tetragonal MoFeSr₂O₆ (space group I4/m); r²SCAN; heat of formation -2.59 eV atom⁻¹
LiNa₂SiH₇ (space group C2/m); r²SCAN; heat of formation -0.16 eV atom⁻¹
TaSrO₂N (space group Pmc2₁); r2SCANh; heat of formation -2.69 eV atom⁻¹
MgRb₂Cl₄ (space group I4/mmm); r2SCAN0; heat of formation -2.28 eV atom⁻¹
PdBr₂ (space group Pnnm); r2SCAN+rVV10; heat of formation -0.37 eV atom⁻¹; vs experiment: formation enthalpy -104 kJ/mol (PdCl2 type)
NaSrSe2 (space group R-3m), no spin; r²SCAN; heat of formation -1.43 eV atom⁻¹
ThNF (space group R-3m); r²SCAN; heat of formation -3.14 eV atom⁻¹
TcBa₂O₄ (space group I4/mmm); HSE; heat of formation -2.41 eV atom⁻¹
PmKF₄ (space group P4/mmm); r²SCAN; heat of formation -4.00 eV atom⁻¹
WVBa₂O₆ (space group R-3m); r2SCAN+U; heat of formation -2.81 eV atom⁻¹
CoCuS₄ (space group P2₁/c); GGA-PBE; heat of formation -0.24 eV atom⁻¹
AuTlI₂ (space group C2/m); HSE; heat of formation -0.45 eV atom⁻¹
In₂Ca₄N (space group I4₁/amd); GGA-PBE; heat of formation -0.66 eV atom⁻¹
VZrP (space group Pnma); GGA-PBEsol; heat of formation -1.21 eV atom⁻¹
cubic LuH₂; GGA-PBE; heat of formation -0.66 eV atom⁻¹; vs experiment: formation enthalpy -208 kJ/mol
AlCu₃Zr₂ (space group P6₃/mmc), spin-unpolarized; r²SCAN; heat of formation -0.28 eV atom⁻¹
V₂NaO₄ (space group C2/m); GGA-PBE; heat of formation -2.23 eV atom⁻¹
TaAu₂I₂F₅ (space group P-1); r2SCAN+rVV10; heat of formation -2.03 eV atom⁻¹
YRuO4 (space group P2/c); r²SCAN; heat of formation -2.28 eV atom⁻¹
Hg₃Tl₂S₄ (space group C2/c); r²SCAN; heat of formation -0.31 eV atom⁻¹
SnMgCa (space group Pnma); GGA-PBE; heat of formation -0.56 eV atom⁻¹
ZrScSi₂ (space group Pmmn); r²SCAN; heat of formation -0.91 eV atom⁻¹
CaLi₂H₄ (space group Cmcm); r²SCAN; heat of formation -0.49 eV atom⁻¹
CaRh4P2 (space group Cmmm); r2SCAN+rVV10; heat of formation -0.82 eV atom⁻¹